Compound	Space group	System	Method	Remark	Result
quartz (SiO₂)	P3₂21, No. 154	Sn-P pair (Sn(Si)–P(Si)), charge +1, atom: P with 4 O at 1.52 to 1.54 Å, part of the defect	HSE06 ΔSCF on r²SCAN geometries	such values missed their lab check, which had only other elements	P 2p XPS chemical shift vs. P on the Si site (q = +1) -0.35 eV
InP	-	N on the P site, charge 0, atom: P with 4 In at 2.55 to 2.59 Å, 4.1 Å from the defect	PBEsol ΔSCF on r²SCAN geometries	such values missed their lab check, which had only other elements; one k-point can split like atoms by about 0.3 eV	ΔEB(P 2p) relative to the perfect crystal -0.01 eV
Ge	-	P–vacancy pair (E center) (V(Ge)–P(Ge)), at the measured lattice, charge -1, atom: P with 3 Ge at 2.38 Å, part of the defect	HSE06 ΔSCF on r²SCAN geometries	such values missed their lab check, which had only other elements; the ground state's spin is unsure; one k-point can split like atoms by about 0.3 eV	P 2p XPS chemical shift vs. P on the Ge site (q = +1) -1.30 eV
GaN	-	P-F pair (P(N)–F(N)), charge +2, atom: P with 4 Ga at 2.18 to 2.23 Å, part of the defect	r²SCAN ΔSCF	such values missed their lab check, which had only other elements	P 2p XPS chemical shift vs. P on the Ga site (q = +2) -5.15 eV; initial-state contribution to the P 2p core-level shift relative to substitutional P on the Ga site in charge state +2 -4.69 eV; final-state relaxation contribution to the P 2p BE shift (reference: P on the Ga sublattice at charge +2) -0.46 eV
4H-SiC	P63mc	P on C's site, 4H polytype, charge +1, on the C site with 4 Si at 1.89 Å, atom: P with 4 Si at 2.14 to 2.15 Å, part of the defect	HSE06 ΔSCF on r²SCAN geometries	such values missed their lab check, which had only other elements	P 2p XPS chemical shift vs. P on the Si site (q = +1) -3.10 eV